compound & space group & case & theory & antisite fraction at 1000 K (MLIP cluster expansion scaled to DFT) [%] & ordering energy from an MLIP-based cluster expansion, scaled to DFT [meV/atom] \\
\hline
BaSi$_3$P$_2$S$_4$ & C2 & pair: P S & PET-MAD scaled to r2SCAN+rVV10, in a cluster expansion on structures that the potential relaxed and DFT didn't & 0.0 & 218 \\